Calculated properties

DFT-r2SCAN run on Mo3B2 [P4/mbm] finished: net spin moment = 0.00 Bohr magnetons per atom
DFT-r2SCAN run on La3YRu6Os2 [R-3m, no. 166] finished: net spin moment = 0.00 Bohr magnetons per atom
r2SCAN+rVV10 run on Ba9(AsO5)(AsO4)5 [P1] finished: net spin moment = 0.00 Bohr magnetons per atom
r2SCAN+U+rVV10 run on Cu4URuV6O24 [P21/c, no. 14] finished: net spin moment = 0.22 Bohr magnetons per atom
DFT-r2SCAN run on InHfS2 [R3m, no. 160] finished: net spin moment = 0.00 Bohr magnetons per atom
DFT-r2SCAN run on L12 ScIr3 [Pm-3m] finished: net spin moment = 0.00 Bohr magnetons per atom
DFT-r2SCAN run on CoIr3Ga2Al2 [Pn-3m, no. 224] (remark: the magnetic order is undecided) finished: net spin moment = 0.00 Bohr magnetons per atom
DFT-r2SCAN run on Li3Sr3Nd3Mg17Zn3 [R3m, no. 160] (remark: 4f moments left out) finished: net spin moment = 0.00 Bohr magnetons per atom
DFT-HSE06 run on CuBe2GaS4 [I-4, no. 82] finished: net spin moment = 0.00 Bohr magnetons per atom
DFT-r2SCAN run on orthorhombic tantalum(V) nitride finished: net spin moment = 0.00 Bohr magnetons per atom
DFT-r2SCAN run on Ni3SbAs [P-6m2, no. 187] finished: net spin moment = 0.00 Bohr magnetons per atom
DFT-r2SCAN run on NiZr2Te4 [Pm, no. 6] finished: net spin moment = 0.00 Bohr magnetons per atom